DFT results

[r²SCAN] RbInI4O12 (space group C2), +1% biaxial strain in the (001) plane: volume = 17 Å³/atom
[HSE] Cs2BaIrO4 (space group I-4m2) (remark: not the ground state): density = 6.557 g/cm³, mean distance to the nearest neighbour = 2.307 Å, lattice constant a = 6.699 Å, lattice constant c = 7.440 Å, mean distance from the Cs site to its first shell of neighbours = 2.975 Å
[GGA-PBEsol] SnPt6Ta (space group No. 123), on the lattice of TaPt6Ga: bulk modulus = 313 GPa
[GW (G0W0 from PBEsol)] 4H-germanium carbide: calculated band gap = 2.8 eV
[rev-vdW-DF2] C4H20Cl6Ir2O6 (space group No. 2), +1.6% biaxial strain in the (001) plane (remark: doubtful): hole mass (harmonic mean over directions) = 6.944 m_e
[r²SCAN] Hf5TiC2N4 (space group C2/m), +1% biaxial strain in the (001) plane: longest distance from C to its first shell of neighbours = 2.266 Å, strain normal to the (001) plane = -0.476 %
[r²SCAN] NaFeH3 (space group P63/mmc), spins up-up-down-down (remark: doubtful): energy relative to the parallel start = 263.9 meV per Fe atom
[PET-OMat-S (machine-learned potential)] Ga2Al2NSb3 (space group P3m1): formation energy = 0.1 eV/atom
[r2SCAN+rVV10] CeY3Rh4P4 (space group C2), +2% biaxial strain in the (001) plane, other dimensions held: calculated band gap = 0.0 eV
[GGA-PBEsol] YLaAl4 (space group F-43m): formation energy = -0.5 eV/atom
[PBEsol+DMFT] InPt6Ni (space group No. 123): largest lasting moment of a d shell in the paramagnet = 0.395 μB, largest instantaneous moment of a d shell = 1.046 μB, mass enhancement of the quasiparticles = 1.260
[DFT-LDA] NiPt2PdGe2 (space group No. 156) (remark: doubtful: it includes the strain energy of another functional's geometry): formation energy = -0.4 eV/atom
[HSE] HfRb4S4 (space group No. 121), at 1 GPa: change in volume = -12.20 %
[DFT-LDA] PdO2F5 (space group P1), at 0.5 GPa: density of states within about 0.2 eV of the Fermi level = 0.607 states/eV per atom
[HSE] HfCsI3 (space group No. 194) (remark: doubtful: it includes the strain energy of another functional's geometry): formation energy = -1.1 eV/atom
[PET-MAD-S 1.6 (machine-learned potential)] SrBaLiO6At (space group No. 216) (remark: without LO-TO splitting): highest zone-center phonon frequency = 660 cm-1
[r²SCAN] Cu4Lu (space group No. 87): density of states within about 0.2 eV of the Fermi level = 0.307 states/eV per atom, shear modulus (Hill average) = 30.72 GPa, Young's modulus (Hill average) = 84.45 GPa, elastic constant C11 = 168.2 GPa, elastic constant C12 = 88.04 GPa, elastic constant C13 = 102.7 GPa
[GGA-PBEsol] Rb2MgIBr3 (space group Immm): hole mass (harmonic mean over directions) = 0.999 m_e
[r2SCANh] VHfBr6 (space group No. 162), spins parallel: largest spin moment on one atom = 2.573 μB
[DFT-LDA] RbCsF4 (space group No. 65): density of states within about 0.4 eV of the Fermi level = 0.726 states/eV per atom
[TASK] AgLi2F3 (space group No. 164): mean electron effective mass = 1.42 m_e
[RPA@r2SCAN] MgZnMo2N4 (space group P-3m1): formation energy = -0.6 eV/atom
[DFT-LDA] TiRbBr3 (space group No. 194), -1.6% biaxial strain in the (11-20) plane: net magnetic moment = 0.2 μB/atom
[HISS] NiPdBa2Sb2 (space group No. 187), +1.2% biaxial strain in the (0001) plane (remark: doubtful: the cells may be in different spin or electronic states, so their differences needn't come from the stated change): density of states within about 0.2 eV of the Fermi level = 0.362 states/eV per atom, spin polarisation near the Fermi level = -48.16 %, largest spin moment on one atom = 0.936 μB, energy relative to the unstrained cell = -8.231 meV/atom, mean in-plane stress, positive in tension = 0.205 GPa